Task: estimate the B2GP-PLYP-D3(BJ)//ωB97X-D3(BJ) result for the gas-phase reaction e + TaO2F → TaOF + O⁺ + 2e (remark: not checked against measurements).
Answer: thermochemical reaction threshold ΔE(0 K) 20.59 eV

Q: What does r2SCAN-D4//ωB97X-D3(BJ) give for the gas-phase ion-pair formation e⁻ + Sn(dmamp)2 → Sn(dmamp)⁺ + dmamp⁻ + e⁻ (dmamp: 1-dimethylamino-2-methyl-2-propoxo) (remark: not checked against measurements)?
A: The thermochemical reaction threshold ΔE(0 K) is 7.35 eV.

Task: estimate the B2GP-PLYP-D3(BJ)//ωB97X-D3(BJ) result for the gas-phase dissociative ionization e⁻ + Hf(NMe2)3(OH) → Hf(NMe2)3⁺ + OH + 2 e⁻ (remark: not checked against measurements).
Answer: thermochemical reaction threshold ΔE(0 K) 10.99 eV

Task: estimate the B2GP-PLYP-D3(BJ)//ωB97X-D3(BJ) result for the gas-phase EI fragmentation CFClBr + e⁻ → [CFBr]⁺ + Cl + 2e⁻ (remark: not checked against measurements).
Answer: thermochemical reaction threshold ΔE(0 K) 12.31 eV

Q: What does B2GP-PLYP-D3(BJ)//ωB97X-D3(BJ) give for the gas-phase dissociative electron attachment e⁻ + AlMe3(NCMe) → AlMe2(NCMe) + CH3⁻ (NCMe: acetonitrile) (remark: not checked against measurements)?
A: The thermochemical reaction threshold ΔE(0 K) is 3.18 eV.

Q: What does PBE0-D3(BJ)//ωB97X-D3(BJ) give for the gas-phase reaction e + B(CF3)Cl2 → B(CF3)Cl + Cl⁺ + 2e (remark: not checked against measurements)?
A: The thermochemical reaction threshold ΔE(0 K) is 18.15 eV.

Q: What does CCSD(T)//ωB97X-D3(BJ) give for the electron-impact fragmentation of Bi(OH)3 gas into the positive ion Bi(OH)2⁺ and the negative ion OH⁻ (remark: not checked against measurements)?
A: The thermochemical reaction threshold ΔE(0 K) is 9.10 eV.

Q: What does CCSD(T)//ωB97X-D3(BJ) give for the gas-phase dissociative electron attachment e⁻ + WOBr4 → WBr4⁻ + O (remark: not checked against measurements; a large triples correction)?
A: The thermochemical reaction threshold ΔE(0 K) is 3.58 eV.